First-principles data

Crystal; Space group; System; Method; Remark; Result; experiment
orthorhombic Ag2O3; Fdd2, #43; -; r²SCAN; -; "ρ_calc 7.00 g/cm3; decomposition energy (negative if stable) 82 meV per atom; cohesive energy E_c 2.88 eV/atom"; density 7.084 g/cm³
orthorhombic WRh(001) slab; Pmma, #51; -; GGA-PBEsol; -; surface energy σ 2.6 J/m2; -
monoclinic CdSbS2Br; C2/m, #12; -; BSE on r²SCAN; -; "X-ray linear dichroism (XLD) at the sulfur K edge 0.49 Mb; BSE depth of the lowest-energy S K-edge XAS peak below the CBM 0.0 eV"; -
Hf3InC2 MAX phase; -; -; r²SCAN; -; average volume per atom 16 Å^3/atom; -
hexagonal Co2Ge; P63/mmc; -; r²SCAN; -; "chroma C* 5; L* 76.1; redness (a*) 2; yellowness (b*) 5; smallest principal value of ħω_p 1.86 eV; median-to-maximum ratio of the plasma frequencies along the three principal axes 0.79"; -
triclinic ordered SnTe0.25S0.75; P-1, #2; -; DD-r²SCANH with spin-orbit coupling; -; lowest direct band-to-band transition energy minus band gap in DD-r2SCANH 0.19 eV; -
triclinic Li4V3OF11; P1, #1; -; r²SCAN+U; the magnetic order is undecided; "largest atomic magnetic moment 1.56 Bohr magnetons; saturation magnetic polarisation J_s 0.35 T; energy advantage of parallel spin alignment over the best alternative arrangement 0.0 meV per magnetic atom"; -
monoclinic RbAuS3; C2/c, #15; -; r²SCAN+rVV10; -; "ρ_calc 4.69 g/cm3; cohesive energy E_c 3.30 eV/atom"; -
Sr2La2O5; Cmce; -; HSE06, on the structure from r²SCAN, of the electrons alone, at long wavelengths; -; "HSE06 refractive index 2.000; HSE06-calculated refractive-index anisotropy Δn 0.059"; -
rhombohedral Sc4S3; R-3m, #166; -; r²SCAN; -; "ρ_calc 3.44 g/cm3; decomposition energy (negative if stable) 8 meV per atom; cohesive energy E_c 5.38 eV/atom; DOS(E_F) 0.49 per eV per atom"; -
MgZn4S5; P3m1; -; r²SCAN; -; "ρ_calc 3.67 g/cm3; decomposition energy (negative if stable) 16 meV per atom; cohesive energy E_c 3.33 eV/atom"; -
monoclinic In2SnSe4; C2/m, #12; -; rev-vdW-DF2; -; ΔH_f -0.5 eV/atom; -
orthorhombic CuNiS2; Cmc21, #36; -; r²SCAN+rVV10; -; average volume per atom 16 Å^3/atom; -
orthorhombic CaTi2O5; Cmcm, #63; -; r²SCAN; -; ΔH_f -3.4 eV/atom; -
Y5Ge2O12; C2/m; -; r²SCAN, for the best-conducting or the mean polarisation; -; E_pl of the lowest plasmon mode (best-conducting or average polarization) 1.08 eV; -
ThB2O5; C2/c; temperature: 300, mass of: Th, mass: 40.0; Boltzmann equation in r²SCAN, with Th's mass set to 40; -; "orientation-averaged phonon thermal conductivity at room temperature from the Boltzmann transport equation using r²SCAN and a modified mass for one element 2.39 W/mK; lattice thermal conductivity along the most conductive direction at room temperature (BTE, r2SCAN, atomic mass of one element changed) 2.97 W/mK; r2SCAN BTE phonon thermal conductivity κ_ph in the direction of poorest heat conduction at room temperature, with one element assigned a different mass 1.96 W/mK; ratio of maximum to minimum directional lattice thermal conductivity at room temperature from the Boltzmann transport equation with r2SCAN and an altered atomic mass for one element 1.51; κ_lat (avg., isotopically pure, 300 K, r2SCAN-BTE, mass of one element modified) 2.40 W/mK; mean relative phonon linewidth at room temperature (BTE, r2SCAN, one element's mass changed) 5.86 %"; -